Within PBE+D3(BJ), brucite MgH2O2 (space group P-3m1) ((0001)-plane biaxial strain: +3%, cell clamped out of plane) is found to have a strain energy of 8.154 meV per atom and an average of the two in-plane principal stresses (tension taken as positive) of 5.602 GPa.

rhombohedral Nb3CN (space group R3m) (constrained to the Zr3CN lattice) was studied in PBEsol, where its ρλ along the c-axis equals 8.395 10⁻¹⁶ Ω m².

tetragonal B2PSb (space group P-4m2) was studied in PBEsol, where its volume per atom equals 14 Å^3/atom.

tetragonal CaCrSe4 (space group I41/amd) was studied in PET-OMAD-S (machine-learned potential), where its lowest ω_opt(Γ) (< 0 if imaginary) equals -26.71 1/cm.